First-principles data

When S substituting for Sb (S_Sb) in tetragonal LiMnSb in P4/nmm (1 in 8) is calculated with SOGGA (remark: doubtful: it includes the strain energy of another functional's geometry), the substitutional energy is -1.03 eV.

When Ge substituting for C (site 1 of 4) in SnSi7C8 in C2 (1 in 24) is calculated with PET-MAD-S 1.6 (machine-learned potential) (remark: doubtful: the cell isn't fully relaxed), the substitutional energy is 3.68 eV.

We ran r2SCAN+rVV10 on Fe substituting for vanadium (Fe_V) in cubic V3Co in Pm-3n (1 in 24) and found that its substitutional energy is 0.91 eV.

When Cd substituting for In (Cd_In) (site 1 of 5) in monoclinic In5Al2Sb7 in Cm (1 in 15) is calculated with DFT (LDA) (remark: doubtful: it includes the strain energy of another functional's geometry), the substitutional energy is 0.51 eV.

When vanadium at a substitutional site in 2H-Si (1 in 36) is calculated with MS-B86bl (remark: doubtful: it includes the strain energy of another functional's geometry), the substitutional energy is 3.13 eV.

We ran N12 on Hg substituting for Cd (Hg_Cd) in rhombohedral Rb2K2CdBi2 in R-3m (1 in 4) (remark: doubtful: it includes the strain energy of another functional's geometry) and found that its substitutional energy is -0.24 eV.

When vanadium substituting for Sr in rock salt SrO in Fm-3m (1 in 16) is calculated with DFT (PBEsol), the substitutional energy is 3.63 eV.

When Au substituting for Pd (4-fold site) in Ca2MgPd3As4 in P-4m2 (1 in 12) is calculated with DFT (r2SCAN), the substitutional energy is 0.49 eV.

We ran DFT (PBEsol) on Ni substituting for Pd (Ni_Pd) in cubic PdBiSe in P213 (1 in 8) and found that its substitutional energy is 0.39 eV.

When Br substituting for Te (site 6 of 7) in Mo3VSeTe7 in P3m1 (1 in 21) is calculated with rVV10 (remark: doubtful), the substitutional energy is -0.91 eV.

We ran SevenNet-0 (machine-learned potential) on Sb substituting for Sn (Sb_Sn) (site 2 of 3) in orthorhombic MgLa2Sn8 in Cmmm (1 in 24) and found that its substitutional energy is -0.11 eV.

When Pt substituting for Ir (Pt_Ir) in orthorhombic IrNiCu2Al4 in Cmm2 (1 in 4) is calculated with hybrid DFT (HSE06), the substitutional energy is 0.19 eV.

We ran DFT (PBEsol) on Zn substituting for Ga (Zn_Ga) (site 4 of 5) in monoclinic InGa5PAs5 in Pm (1 in 10) and found that its substitutional energy is 0.70 eV.

We ran DFT (r2SCAN) on Cu substituting for Si in hexagonal WSi2 in P6222 (1 in 18) and found that its substitutional energy is 0.01 eV.

We ran r2SCAN+SOC on P substituting for As (P_As) in tetragonal MgPd7As2Te2 in I4/mmm (1 in 4) (remark: doubtful: it includes the strain energy of another functional's geometry) and found that its substitutional energy is -0.29 eV.

We ran DFT (PBEsol) on Hf substituting for La in SrLa2O4 in Fd-3m (1 in 8) and found that its substitutional energy is 0.74 eV.

When Pb substituting for Ge (Pb_Ge) (site 4 of 12) in rhombohedral ordered Ge0.75Si0.25 in R3m (1 in 36) is calculated with DFT (PBEsol) (remark: doubtful: it relaxed to a cell whose proportions differ from the given one's by over 8%), the substitutional energy is 1.02 eV.

We ran DFT (PBEsol) on P substituting for N in Ti3FeN in Cmcm (1 in 6) and found that its substitutional energy is 3.00 eV.

We ran DFT (PBEsol) on Sn substituting for Ga in LaY2Ga6 in P-31m (1 in 18) and found that its substitutional energy is 0.21 eV.

When P substituting for N (P_N) (site 2 of 6) in monoclinic Hf6ZrCN6 in Cm (1 in 18) is calculated with hybrid DFT (HSE06), the substitutional energy is 2.98 eV.

When I substituting for Cl (I_Cl) in a sheet of TlOCl (1 in 8) is calculated with DFT (r2SCAN), the substitutional energy is 0.48 eV.

We ran GAM on Rb substituting for Ba (Rb_Ba) (10-fold site) in tetragonal Ba3AlO5 in I4/mcm (1 in 24) (remark: doubtful: it includes the strain energy of another functional's geometry) and found that its substitutional energy is 3.64 eV.

When Au substituting for Cd (Au_Cd) (next to 1 S and 3 Te) in monoclinic ordered Cd0.375Zn0.625S0.25Te0.75 in Cm (1 in 6) is calculated with PET-OMAD-S (machine-learned potential), the substitutional energy is 1.24 eV.

We ran DFT (LDA) on Cu substituting for Te (Cu_Te) in hexagonal GaTe (1 in 16) (remark: doubtful: it includes the strain energy of another functional's geometry) and found that its substitutional energy is 2.69 eV.

When Ag substituting for Rh (Ag_Rh) in monoclinic Ir4Rh in C2/m (1 in 6) is calculated with optPBE-vdW (remark: doubtful: it includes the strain energy of another functional's geometry), the substitutional energy is 1.45 eV.

When In substituting for Ga (In_Ga) in tetragonal ZnGa2SiAs4 in I-42m (1 in 10) is calculated with MACE-MPA-0 (machine-learned potential), the substitutional energy is 0.40 eV.

When Ni substituting for vanadium (Ni_V) (7-fold site) in tetragonal V5S4 in I4/m (1 in 15) is calculated with PET-OMat-S (machine-learned potential), the substitutional energy is 1.12 eV.

We ran hybrid DFT (HSE06) on Sr substituting for Cd (Sr_Cd) in rock salt CdSe (1 in 16) (remark: doubtful: it includes the strain energy of another functional's geometry) and found that its substitutional energy is -3.07 eV.

When Cd substituting for Ga (site 4 of 8) in Ga8Te3Se3S2 in Cm (1 in 16) is calculated with r2SCAN+D3(BJ), the substitutional energy is 0.73 eV.

We ran hybrid DFT (HSE06) on Hf substituting for Zr (Hf_Zr) (14-fold site) in tetragonal Zr3Pt5 in P4/mmm (1 in 12) and found that its substitutional energy is -0.09 eV.

When Cd substituting for Ag (Cd_Ag) (next to 7 Ag, 2 Au and 2 Ga) in trigonal Au3Ag7Ga in P3 (1 in 21) is calculated with OFR2 (remark: doubtful: it includes the strain energy of another functional's geometry), the substitutional energy is -0.10 eV.

We ran DFT (LDA) on Bi substituting for Sb (Bi_Sb) in tetragonal Pt5SnSb in P4/mmm (1 in 4) and found that its substitutional energy is 0.99 eV.